* orthorhombic CaN$_4$Sr$_3$Zn$_2$ (Amm2): PBEsol polycrystalline transverse sound velocity 2.925 km s⁻¹, Debye temperature (elastic) 370.4 K
* rhombohedral AsCdK$_4$P (R3m): PET-OMat-S (machine-learned potential) polycrystalline transverse sound velocity 1.781 km s⁻¹, Debye temperature (elastic) 175.7 K
* tetragonal C$_2$GeSi$_4$Sn (I-4): MACE-MPA-0 (machine-learned potential) polycrystalline transverse sound velocity 2.525 km s⁻¹, Debye temperature (elastic) 336.1 K
* cubic GeSn$_7$ (P-43m): PET-OMAD-S (machine-learned potential) polycrystalline transverse sound velocity 1.808 km s⁻¹, Debye temperature (elastic) 187.1 K
* orthorhombic CdMg$_2$O$_4$Zn (Amm2): PBEsol polycrystalline transverse sound velocity 2.492 km s⁻¹, Debye temperature (elastic) 352.2 K
* monoclinic CdSSe$_3$Te$_2$Zn$_5$ (Cm): PET-OMAD-S (machine-learned potential) polycrystalline transverse sound velocity 2.095 km s⁻¹, Debye temperature (elastic) 240.1 K
* monoclinic Ge$_2$N$_8$Si$_3$Zr (Pm): MACE-MPA-0 (machine-learned potential) polycrystalline transverse sound velocity 3.112 km s⁻¹, Debye temperature (elastic) 452.9 K
* SnSiGe2 (Cm): r2SCAN polycrystalline transverse sound velocity 3.136 km s⁻¹, Debye temperature (elastic) 354.7 K
* cubic GeNi$_4$Si$_3$Ti$_4$ (P-43m): MACE-MPA-0+D3(BJ) (machine-learned potential) polycrystalline transverse sound velocity 3.616 km s⁻¹, Debye temperature (elastic) 497.8 K
* rhombohedral GeMg$_2$O$_6$Si (R3): MACE-MPA-0 (machine-learned potential) polycrystalline transverse sound velocity 4.912 km s⁻¹, Debye temperature (elastic) 768.5 K
* monoclinic Cd$_6$Hg$_3$Se$_2$Te$_8$Zn (C2): Stillinger-Weber (force field) polycrystalline transverse sound velocity 1.737 km s⁻¹, Debye temperature (elastic) 182.2 K
* triclinic O$_{14}$P$_4$TiV (P1): MACE-MPA-0+D3(BJ) (machine-learned potential) polycrystalline transverse sound velocity 3.505 km s⁻¹, Debye temperature (elastic) 491.0 K
* Sc2InCu3O6 (C2/m): MACE-MPA-0+D3(BJ) (machine-learned potential) polycrystalline transverse sound velocity 2.702 km s⁻¹, Debye temperature (elastic) 383.4 K
* rhombohedral Li$_4$NbO$_{12}$Ta$_3$ (R3): MACE-MPA-0+D3(BJ) (machine-learned potential) polycrystalline transverse sound velocity 3.526 km s⁻¹, Debye temperature (elastic) 529.1 K
* cubic In$_4$PSb$_3$ (P-43m): PBEsol (remark: doubtful) polycrystalline transverse sound velocity 1.675 km s⁻¹, Debye temperature (elastic) 176.4 K
* rhombohedral Al$_2$BiLaO$_6$ (R3): MACE-MPA-0 (machine-learned potential) polycrystalline transverse sound velocity 3.538 km s⁻¹, Debye temperature (elastic) 520.5 K